DFT results

| formula | space group | system | functional | remark | result |
|---|---|---|---|---|---|
| fcc Fe | - | Co at a substitutional site (Co_Fe), 6.25% Co doping | GGA-PBEsol | doubtful | average DOS within approximately ±0.4 eV of the Fermi level 1.449 states/eV per atom; spin polarization around the Fermi energy 0.27 %; total spin magnetic moment of the cell 6.762 μ_B; largest on-site spin moment 1.661 μ_B |
| LaSeO3F (010) surface | #11 | 7.4-Å-thick slab | GGA-PBEsol | doubtful: the cells may differ in a second way, such as a distortion that only some of them made, so their differences needn't come from the stated change | VBM depth below vacuum 6.62 eV |
| Ba2Se3 (010) surface | #36 | 17.6-Å-thick slab | DFT-LDA | doubtful: it includes the strain energy of another functional's geometry | γ_surf 0.51 J m-2 |
| Au5Cu2InSn8 | #2 | - | SG4 | - | average DOS within approximately ±0.4 eV of the Fermi level 0.385 states/eV per atom |